formula; symmetry; system; theory; remark; result
gas-phase dissociation SeMe2 → SeMe + CH3; -; -; PBE0-D3(BJ)//ωB97X-D3(BJ); not checked against measurements; dissociation energy at 0 K 2.60 eV
the reaction Si2H6* → 2 SiH3* on Mo(110) precovered with 10.7 O per nm²; -; 1.12 nm² cell; rev-vdW-DF2; "the layer has a lower arrangement that the search missed; the layer rearranges into a higher form than its reference, and a lower one may exist"; "Si–Si separation in the transition state of the bond undergoing scission 3.52 Å; magnitude of the imaginary frequency at the transition state in the rigid-slab approximation 172 cm-1; q_Bader(ads) at the TS -0.13 e; ZPE correction to the forward barrier -0.03 eV"
gas-phase dissociation TiCpF → TiCp + F; -; -; r2SCAN-D4//ωB97X-D3(BJ); "not checked against measurements; a ground state's spin is unsure"; dissociation energy at 0 K 6.79 eV
one F atom replacing one O atom in a-InGaZnO4 cooled at a rate of 3 K ps⁻¹; -; at an O site originally bonded to Ga at 1.84 Å, Ga at 1.86 Å, In at 2.20 Å; DFT (r2SCAN); "a learned potential made the glass; not checked against measurements; one site in one model"; E_CBM - E(+1/-1) -0.79 eV
clean Ru(0001) surface; -; "reaction TaCl5 → TaCl4* + Cl* at a full inhibitor layer of aniline (bound by aniline → C6H6N* + ½ H2; 1.9 per nm²), 1.57 nm² cell"; optB88-vdW//r2SCAN+rVV10; "not checked against measurements; a higher saddle may lie on the way; the inhibitors move aside, over an unknown barrier"; "TS energy relative to separated reactants -2.25 eV; transition-state energy relative to the adsorbed state 0.11 eV; ΔETS, inhibited minus uninhibited surface, each at its best site 0.97 eV"
fluorinated (111) surface of cubic bixbyite Y2O3, 3.1 F atoms/nm²; -; reaction Y(acac)2* + F* + Hacac(g) → Y(acac)3* + HF(g) at a top Y atom (originally bonded to 3 O and 3 F), 1.94 nm² cell; HSE06-D3(BJ)//r2SCAN+rVV10; "not checked against measurements; a state may be metastable"; reaction energy of ligand uptake 0.51 eV
m-HfO2; -; point defect Mn_Hf, charge +2, spin 5/2, about C1 symmetry, nucleus: O with 1 Mn at 2.01 Å and 3 Hf at 2.21 to 2.58 Å, 2.01 Å from the atom with the most spin; DD-PBE0 on HSE06 geometries; -; "isotropic hyperfine interaction with the oxygen-17 nucleus -3.23 MHz; oxygen-17 anisotropic hyperfine constant b, defined by A∥ = a + 2b -3.54 MHz; ¹⁷O quadrupolar coupling constant CQ -2.98 MHz; N↑ − N↓ in the atom's Voronoi cell 0.095 electrons"
amorphous gallium-zinc oxide (5:1 Ga:Zn); -; O atom (bonded to 3 Ga at 1.87 to 1.96 Å), defect-free, quenched sample 1; LAK on r2SCAN geometries; "such values missed their lab check; a learned potential made the glass"; C_Q (e²qQ/h) of ¹⁷O 5.16 MHz
SiHN(CH3)2 adsorbed on W(110); -; -; rev-vdW-DF2; -; "net Bader charge of the adsorbate -0.44 e; adsorbate-induced work function change, one adsorbate per 1.14 nm² -0.77 eV; highest adsorbate normal-mode frequency (harmonic approximation) 2980 cm-1"
CHCHCHCHCHC* → CCHCHCHCHC* + H* on Rh(111); -; -; rev-vdW-DF2; this method missed its lab check; activation energy (Ea) relative to the adsorbed reactant state 0.36 eV
Cl interstitial in 3:2:1 (In:Ga:Zn) amorphous In-Ga-Zn oxide; -; at a site where it rests at charge -1 as a chloride ion, with Cl bonded to In at 2.56 Å, Zn at 2.64 Å, In at 2.94 Å, Fermi level at the conduction band minimum, against ½Cl2; DFT (r2SCAN); "a learned potential made the glass; not checked against measurements; one site in one model"; formation energy of the defect in the -1 charge state -0.79 eV
trigonal YOF; -; point defect P_O; r2SCAN with HSE06 band edges; "a further charge may be stable; this method missed its lab check"; "highest thermodynamically stable charge state 5 e; lowest stable charge state q -1 e"
Si2N2O; Cmc21; Cu on Si's site, charge +1, spin 2, about C1 symmetry, nucleus: Cu with 1 O at 1.78 Å and 3 N at 1.85 to 1.97 Å, part of the defect and with the most spin; r2SCAN on HSE06 geometries; -; N↑ − N↓ in the atom's Voronoi cell 0.896 electrons
gas-phase reaction Hf(N(CH3)2)4 + Si(OH)(NH2)3 → Hf(OSi(NH2)3)(N(CH3)2)3 + HN(CH3)2; -; "second reactant: a molecular model of a silanol on nitride; surface modeled: silicon nitride"; ωB97M-V//ωB97X-D3(BJ); "not checked against measurements; the new group bends back onto the metal, which a surface may not allow"; "ΔHr(T = 298 K) -99.1 kJ mol⁻¹; Gibbs free energy of the products relative to the reactants at 100 °C and 1 bar -87.7 kJ mol⁻¹; Gibbs free energy of the products relative to the reactants at 200 °C and 1 bar -84.8 kJ mol⁻¹; Gibbs free energy of the products relative to the reactants at 300 °C and 1 bar -81.7 kJ mol⁻¹; Gibbs free energy of the products relative to the reactants at 400 °C and 1 bar -78.6 kJ mol⁻¹"
an isolated pair of neutral He and As atoms; -; lowest electronic state found, head-on collision, by centre-of-mass energy; scalar-relativistic CCSD(T); not checked against measurements; "distance of closest approach at 1000 eV 0.2315 Å; distance of closest approach at 3000 eV 0.1318 Å"
reaction TiCpN* → TiN* + (Cp)* on N/Ti-terminated TiN(100); -; -; rev-vdW-DF2; this method missed its lab check; activation energy (Ea) relative to the adsorbed reactant state 1.58 eV
amorphous indium gallium zinc oxide with an atomic ratio of In:Ga:Zn = 3:1:1; -; "H atom (neighbours In at 1.84 Å (which has 5 O), In at 1.96 Å (4 O); nearest O at 2.79 and 2.80 Å) at an O vacancy holding one H (charge 0; as H on metal; the missing O was bonded to 3 In; nearest metals In at 2.0 Å, In at 2.1 Å, In at 2.1 Å, Ga at 3.5 Å and In at 3.8 Å)"; DFT (r2SCAN); "not checked against measurements; a learned potential made the glass; it may ionize in a larger cell; this form is never the stable one in HSE06"; "¹H isotropic hyperfine coupling constant 102 MHz; ¹H hyperfine coupling tensor principal component (smallest in magnitude) 99.0 MHz; ¹H HFCC (intermediate-magnitude principal component) 101 MHz; A_max(¹H) (hyperfine principal value of largest magnitude) 106 MHz"
saddle point for the gas-phase IrF6 + HCOOH → Ir(HCOO)F5 + HF protonolysis reaction; -; quartet path; ωB97X-D3(BJ); -; "interatomic distance R(Ir-F) of the cleaving bond 2.52 Å; Ir–F Mayer BO (bond being broken) 0.18; interatomic distance R(H-O) of the cleaving bond 1.80 Å; H–O Mayer BO (bond being broken) 0.03; d(Ir–O) of the forming bond 2.63 Å; Mayer bond order of the forming Ir-O bond 0.12"
gas-phase reaction IrCp(chd) → IrCp + chd; -; chd: 1,3-cyclohexadiene; ωB97M-V//PBE0-D3(BJ); not checked against measurements; "BDE_298 453.3 kJ mol⁻¹; ΔGr at 298 K and 1 bar 391 kJ mol⁻¹; ΔGr at 500 K and 1 bar 347 kJ mol⁻¹; ΔGr at 700 K and 1 bar 304 kJ mol⁻¹"
CH3CH(CH3)NCCH3(ads) → CH3C(CH3)NCCH3(ads) + H(ads) on Al-terminated θ-phase CuAl2(001); -; -; harmonic transition-state theory on RPBE//rev-vdW-DF2; -; "log₁₀ of the forward rate constant kf (s⁻¹) at 200 °C 4.3; log₁₀ of the forward rate constant kf (s⁻¹) at 300 °C 5.7; log₁₀ of the forward rate constant kf (s⁻¹) at 400 °C 6.7; log10 of the reverse rate coefficient in s⁻¹ per surface site at 300 °C, for unit coverages of the reacting species 7.6"
Si-terminated C49-TiSi2(021) slab (cell edges a < c < b) with adsorbed SiH3Cl; -; -; detailed balance with unit sticking on rev-vdW-DF2; this method missed its lab check on binding energies; "log10 of the rate constant for desorption in s⁻¹ at 200 °C 12.1; log10 of the rate constant for desorption in s⁻¹ at 300 °C 12.7; log10 of the rate constant for desorption in s⁻¹ at 400 °C 13.1"
monoclinic (P21/c) HfO2 with La on 3.12% of the cation sites and Nb on 3.12% of the cation sites; -; stress-free, one quasi-random Hf30LaNbO64 cell; DFT (LDA); -; "εr^S (static, mean) 18.3; lowest principal low-frequency permittivity at constant strain, electronic plus ionic 14.8; intermediate principal static dielectric constant at constant strain 19.0; highest principal static relative permittivity at constant strain 21.0"
PhSH adsorbed on amorphous SiO2 with 4.1 OH per nm²; -; coverage 0.69 per nm², intact; r2SCAN+rVV10; "one small patch, and a learned potential made the glass; the surface is metastable, as it has a lower form"; "net Bader charge of the adsorbate 0.08 e; ΔE_vac on adsorption 0.07 eV"
Si(100)-(2×1):Cl with one Cl on each dimer atom; -; "etch step (*Si)2(*SiCl)GeCl + Cl2(g) → (*Si)(*SiCl)GeCl2 + *SiCl (Cl2 breaking the Ge-Si back bond; Ge in place of the reacting Si atom), 1.18 nm² cell"; HSE06-D3(BJ)//r2SCAN+rVV10; not checked against measurements; "adsorption energy of the reactant in the initial state, negative when bound -0.19 eV; reaction energy referenced to the separated reactants -1.21 eV"
Co(TMEDA)Cl2 + Si2H6 → CoH(TMEDA)Cl + SiH3SiH2Cl (ligand exchange, gas phase); -; tmeda: tetramethylethylenediamine; transition-state theory with Eckart tunneling on PBE0-D3(BJ)//ωB97X-D3(BJ); not checked against measurements; "log₁₀[k∞(100 °C)/(cm³ molec⁻¹ s⁻¹)] -27.9; log₁₀[k∞(200 °C)/(cm³ molec⁻¹ s⁻¹)] -25.2; log₁₀[k∞(300 °C)/(cm³ molec⁻¹ s⁻¹)] -23.4; log₁₀[k∞(400 °C)/(cm³ molec⁻¹ s⁻¹)] -22.2"
the gas-phase reaction RhCl(PF3)2 → Rh(PF3)2 + Cl; -; -; a collision-limit estimate on r2SCAN-D4//PBE0-D3(BJ) with Lindemann falloff; not checked against measurements; upper bound on the rate constant as log10(k/s⁻¹), 300 °C, 100 Pa N2 -16.4
surface reaction SiH2I2(ads) → SiHI2(ads) + H(ads) on Ni/Si-terminated NiSi(111) with 2.6 Si adatoms per nm²; -; 1.16 nm² cell; r2SCAN+rVV10//rev-vdW-DF2; "the same calculation in rev-vdW-DF2 missed its lab check on clean surfaces' barriers; the clean surface's value is doubtful; DFT didn't follow the whole path; it binds differently on the clean surface"; ΔEa,app (covered − clean), with gas-phase reference states 1.47 eV
wurtzite-structure GaN with 16.7% of its cation sites occupied by B; -; (0001) film at +3% biaxial strain, one quasi-random Ga40B8N48 cell, single domain; DFT (LDA); not checked against measurements; "stiffness matrix element C11 327 GPa; stiffness matrix element C12 92 GPa; stiffness matrix element C13 95 GPa; stiffness matrix element C33 394 GPa; stiffness matrix element C44 111 GPa"
reaction AlH2* + CuI* → AlH2I* + Cu* on Cu(111); -; -; harmonic transition-state theory on r2SCAN+rVV10//rev-vdW-DF2; "the same calculation in rev-vdW-DF2 missed its lab check on barriers; close to its periodic image, so may depend on the cell's size; a lower minimum than the products' lies just after the saddle"; log10 of the reverse rate coefficient in s⁻¹ per surface site at 300 °C, for unit coverages of the reacting species 13.1
an O vacancy near the interface of amorphous HfO2 on monolayer WSe2; -; 2.0 Å into the amorphous HfO2 from interface 1, total charge 0, reaction: the O vacancy + H2 → 2 H on its cations; r2SCAN+rVV10; "one path at one site in one model; the start was held apart, and is no minimum; the H2 is bound to the site; not checked against measurements"; initial-state energy, EIS, with the lone neutral site and H2 in the gas phase as the energy zero -0.16 eV
pseudomorphic Ru film on fcc Co(110); -; -; r2SCAN+rVV10; this method missed its lab check on wetting; "wetting energy per atom for monolayer 1 (relative to unstrained bulk metal, negative if wetting is favorable) 0.58 eV; energy per atom to add ML 2, referenced to strain-free bulk metal 0.45 eV; energy per atom to add ML 3, referenced to strain-free bulk metal 0.68 eV; surface energy change Δγ at 1 ML, with the film metal referenced to its bulk 1.07 J/m2; mean adatom binding energy in the first ML, gas-phase atom reference (positive = bound) 6.09 eV; subsurface burial energy of the first monolayer, per atom (negative if burial is favored) 0.04 eV"
H2SO4-mediated Si–O bond scission in the SiO2 model cluster Si(OH)2F-OSi(OH)3 in water; -; 3 further explicit waters, etchant at 1 mol/L, its parts already together, associative path; PBE0-D3(BJ)/SMD//B3LYP-D4; this method missed its lab check; "ΔG of the reactant complex vs. separated reactants (25 °C) -0.6 kJ mol⁻¹; Gibbs free energy of the first intermediate (adduct) relative to the separated reactants at 25 °C 45.2 kJ mol⁻¹; Gibbs energy ΔG of transition state 2 (transfer of hydrogen) relative to the infinitely separated reactants at 25 °C 69.3 kJ mol⁻¹; relative free energy at 25 °C of the adduct formed as the second intermediate, with the sum of the isolated reactants set to zero 69.6 kJ mol⁻¹; ΔG(TS3, Si–O cleavage) vs. separated reactants at 25 °C 70.9 kJ mol⁻¹; relative free energy of the product complex (PC) at 25 °C, with the sum of the isolated reactants set to zero 34.5 kJ mol⁻¹"